Q: What does HSE06+D3 give for alpha-nitrogen (space group Pa-3) (remark: doubtful: two programs disagree under rev-vdW-DF2)?
A: The volume is 21 Å³ per atom.

Task: estimate the DFT-PBEsol result for Ge2Si (space group I4/mcm).
Answer: formation energy 0.3 eV per atom

Q: What does DFT-r2SCAN give for PbZn3S4 (space group R3m) (on the lattice of PbZn3Se4)?
A: The electron effective mass is 0.86 electron masses.

Q: What does PET-OMAD-S (machine-learned potential) give for ordered GeS1.5Se0.5 (space group Pm) (remark: doubtful: it includes the strain energy of another functional's geometry)?
A: The formation energy is -0.3 eV per atom.

Task: estimate the DFT-PBEsol result for Mg6BiSbN (space group F-43m) (+3% biaxial strain in the (001) plane).
Answer: volume 20 Å³ per atom

Q: What does SCAN give for Ba2LuBiO6 (space group C2/m)?
A: The volume is 15 Å³ per atom.

Q: What does AM05 give for Ta2IrAl3 (space group P63/mmc) (at 4 GPa)?
A: The computed band gap is 0.0 eV.

Task: estimate the AK13 result for ordered Sn0.5Ge0.5SSe (space group Cm) (-1% biaxial strain in the (100) plane) (remark: doubtful).
Answer: electron effective mass 0.56 electron masses